First-principles data

When a neutral B-site vacancy in delta-BiB3O6 (Wyckoff position 4a at (0.0, 0.82, 0.08), B-rich limit) is calculated with r2SCAN, the E_form is 9.62 eV.
When a neutral Ga-site vacancy in RuGa3 in No. 136 (Wyckoff position 4c at (0, 0.5, 0), Ga-rich limit) is calculated with r2SCAN, the E_form is 2.79 eV.
When a neutral Zn-site vacancy in Cd7ZnTe8 in No. 216 (Zn-rich limit) is calculated with r2SCAN+rVV10, the E_form is 2.63 eV.
We ran r2SCAN on a neutral S vacancy in Dy2O2S in P-3m1 (S-rich) and found that its E_form is 5.16 eV.